DFT results

We ran HSE06 ΔSCF on r2SCAN+rVV10 geometries on a surface Si atom (bonded to 3 Si, and to N of the adsorbate; 0.3 Å below the adsorbate-free surface's top heavy atom; one of 2 alike) beside intact adsorbed Ta(NtBu)(NEt2)3 on adsorbate-free Si(100) with buckled Si-Si dimers in a p(2×2) arrangement (at a coverage of 0.42/nm²) (remark: its lab check passed, but had no case like this; at best metastable, as a reacted form is lower) and found that its Si 2p3/2 BE (vs. E_vac of the adsorbate-free surface, one-point calibration to experiment) is 104.73 eV and its Si 2p3/2 chemical shift referenced to the substrate's own Si 2p3/2 line is 0.44 eV.
We ran r2SCAN ΔSCF on r2SCAN+rVV10 geometries on a surface Si atom (bonded to 4 Ni and Si, and to C of the adsorbate; 0.2 Å above the adsorbate-free surface's top heavy atom; one of 2 alike) beside intact adsorbed dicobalt hexacarbonyl tert-butylacetylene on pristine (010) facet of Pnma NiSi (smallest lattice constant b) (at a coverage of 0.44/nm²) (remark: its lab check passed, but had no case like this; the thin slab distorts; the surface is metastable, as it has a lower form; partly dissociated, with a bond stretched by over 18%; a bond of the surface opens) and found that its Si 2p3/2 binding energy (referenced to the Fermi level, calibrated to one measured line) is 99.37 eV, its Si 2p3/2 chemical shift referenced to the substrate's own Si 2p3/2 line is -0.20 eV, its Si 2p3/2 core-level shift excluding final-state screening, relative to the same line of the substrate is -0.37 eV and its final-state contribution to the Si 2p3/2 core-level shift relative to the substrate peak is 0.17 eV.
We ran PBEsol ΔSCF on r2SCAN+rVV10 geometries on a Si atom (in SiH3; bonded to 3 H, and to Au of the surface) of the adsorbed product of the step SiH4 → SiH3* + H* on clean Au(111) surface (at a coverage of 0.86/nm²) (remark: its lab check passed, but had no case like this; the real surface's full reconstruction is left out; the product may have lower forms) and found that its Si 2p3/2 binding energy (referenced to the Fermi level, calibrated to one measured line) is 99.26 eV.
We ran HSE06 ΔSCF on r2SCAN+rVV10 geometries on a surface Si atom (bonded to 3 N, and to N of the adsorbate; 0.2 Å below the adsorbate-free surface's top heavy atom; Si-N 1.73 to 1.76 Å, Si-adsorbate N 1.74 Å) beside intact adsorbed SiH2(NHtBu)2 on beta-Si3N4 (0001) (clean surface) (at a coverage of 0.67/nm²) (remark: its lab check passed, but had no case like this; the surface is metastable, as it has a lower form; partly dissociated, with a bond stretched by over 18%; at best metastable, as a reacted form is lower) and found that its Si 2p3/2 BE (vs. E_vac of the adsorbate-free surface, one-point calibration to experiment) is 107.36 eV and its Si 2p3/2 chemical shift referenced to the substrate's own Si 2p3/2 line is 0.55 eV.